{"compound": "rearranged hydroxylated hexagonal La₂O₃(0001) surface with OH groups, after substitution of Cl for 0.8 OH per nm²", "system": "cell area 1.20 nm²", "method": "HSE06//r²SCAN+rVV10", "shift of the vacuum level from the unmodified surface, relative to the potential deep in the slab [eV]": 0.26}
{"compound": "β-Si₃N₄(101̄0) after N → 3 Cl substitution at 2.3 sites/nm² on the clean surface", "system": "cell area 1.32 nm²", "method": "RPBE//r²SCAN+rVV10", "remark": "a rebuilt layer, which a real surface needn't reach", "shift of the vacuum level from the unmodified surface, relative to the potential deep in the slab [eV]": 0.18}
{"compound": "OH-terminated 4H-SiC(0001) (one OH per surface Si) with 1.0 OH/nm² replaced by Cl", "system": "cell area 0.98 nm²", "method": "HSE06//r²SCAN+rVV10", "remark": "on the hexagonally stacked one of this polytype's two terraces; r2SCAN+rVV10 missed its lab check on level shifts; the starting surface has a lower form", "shift of the vacuum level from the unmodified surface, relative to the potential deep in the slab [eV]": 0.15}
{"compound": "initially bare InP(110), after adsorbing 2.0 HF per nm²", "system": "1.47 nm² cell", "method": "RPBE//r²SCAN+rVV10", "remark": "a rebuilt layer, which a real surface needn't reach; r2SCAN+rVV10 missed its lab check on level shifts", "shift of the vacuum level from the unmodified surface, relative to the potential deep in the slab [eV]": -0.14}
{"compound": "originally adsorbate-free amorphous Al₂O₃ following an uptake of 14.4 HCl per nm²", "system": "cell area 1.11 nm²", "method": "HSE06//r²SCAN+rVV10", "remark": "a rebuilt layer, which a real surface needn't reach; one patch of a glass that a learned potential made", "shift of the vacuum level from the unmodified surface, relative to the potential deep in the slab [eV]": 0.44}
{"compound": "originally adsorbate-free amorphous InGaZnO₄ following an uptake of 1.7 HBr per nm²", "system": "cell area 1.16 nm²", "method": "RPBE//r²SCAN+rVV10", "remark": "a rebuilt layer, which a real surface needn't reach; one patch of a glass that a learned potential made", "shift of the vacuum level from the unmodified surface, relative to the potential deep in the slab [eV]": 0.17}
{"compound": "originally adsorbate-free (111) facet of bixbyite Y₂O₃ after an uptake of 1.5 HCl per nm²", "system": "cell area 1.94 nm²", "method": "HSE06//r²SCAN+rVV10", "shift of the vacuum level from the unmodified surface, relative to the potential deep in the slab [eV]": 0.21}
{"compound": "rutile TiO₂ with 0.9 substitutions per nm² (2 Br for one O) on its originally clean (110) facet", "system": "cell area 1.15 nm²", "method": "HSE06//r²SCAN+rVV10", "remark": "a rebuilt layer, which a real surface needn't reach; sensitive to the slab's thickness", "shift of the vacuum level from the unmodified surface, relative to the potential deep in the slab [eV]": 0.39}